First-principles data

formula	space group	system	functional	result
tetragonal Mn₄CoAl₅	P4/mmm	biaxial ε∥ = +1%, (001) plane	SCAN	density of states within about 0.2 eV of the Fermi level 0.452 states/eV per atom; spin polarisation near the Fermi level -36.66 %; largest spin moment on one atom 2.801 μB
cubic MnHg₃Se₄	P4̄3m	+1% (111) biaxial strain, out-of-plane dimension fixed	AM05+SOC	density of states within about 0.2 eV of the Fermi level 0.051 states/eV per atom; largest spin moment on one atom 4.150 μB; largest orbital moment on one atom, in size 0.013 μB
A15 Ta	-	-	HSE06	density of states within about 0.2 eV of the Fermi level 0.345 states/eV per atom
tetragonal Cu₅Al₄	I4/mmm	[100] axis strained uniaxially by -3%	rSCAN	density of states within about 0.2 eV of the Fermi level 0.284 states/eV per atom
rhombohedral TiMoCN	R3m	-	r2SCAN	density of states within about 0.2 eV of the Fermi level 0.367 states/eV per atom; mean Fermi velocity 5.506 10⁵ m/s
tetragonal Ti₄CoCu	P4/mmm	biaxial ε∥ = -0.5%, (110) plane	PBEsol	density of states within about 0.2 eV of the Fermi level 0.651 states/eV per atom; spin polarisation near the Fermi level -1.01 %; largest spin moment on one atom 0.345 μB; energy relative to the unstrained cell 0.510 meV/atom; mean in-plane stress, positive in tension -1.040 GPa
monoclinic HfNbSe₂Te₂	C2/m	biaxial ε∥ = -0.5%, (100) plane	rev-vdW-DF2	density of states within about 0.2 eV of the Fermi level 0.493 states/eV per atom; energy relative to the unstrained cell 0.507 meV/atom; mean in-plane stress, positive in tension -0.567 GPa
tetragonal NbIrGa₅	P4/mmm	-	r2SCAN	density of states within about 0.2 eV of the Fermi level 0.449 states/eV per atom
orthorhombic Mo₃Ru₃AgAl	Pmm2	applied [010]–[001] shear of +1.5%	HSE06	density of states within about 0.2 eV of the Fermi level 0.647 states/eV per atom; energy relative to the unstrained cell 0.382 meV/atom; shear stress 0.568 GPa
tetragonal V₅S₄	I4/m	-	MS-B86bl	density of states within about 0.2 eV of the Fermi level 0.601 states/eV per atom
monoclinic Sn₄GeSiC₂	Pm	[100] axis strained uniaxially by +1.5%	PBEsol	density of states within about 0.2 eV of the Fermi level 0.237 states/eV per atom; energy relative to the unstrained cell 1.799 meV/atom; uniaxial stress, positive in tension 1.792 GPa
tetragonal MgSc₂Rh	P4/mmm	-	HSEsol	density of states within about 0.2 eV of the Fermi level 0.388 states/eV per atom
trigonal Pd₂In₃	P3̄m1	biaxial ε∥ = -2%, (101̄0) plane	vdW-DF2	density of states within about 0.2 eV of the Fermi level 0.309 states/eV per atom
Ta5W4Mo	P4/mmm	+3% uniaxial strain along [110], other dimensions held	r2SCAN+SOC	density of states within about 0.2 eV of the Fermi level 0.717 states/eV per atom
orthorhombic Hf₃Nb₃Ir₂	Pmm2	-	r2SCAN	density of states within about 0.2 eV of the Fermi level 0.816 states/eV per atom; shear modulus (Hill average) 71.81 GPa; Young's modulus (Hill average) 191.7 GPa; Poisson's ratio (Hill average) 0.335; longitudinal speed of sound in a polycrystal 4.577 km/s; transverse speed of sound in a polycrystal 2.280 km/s
orthorhombic CoNiAg₂Al₆	Amm2	-	HISS	density of states within about 0.2 eV of the Fermi level 0.174 states/eV per atom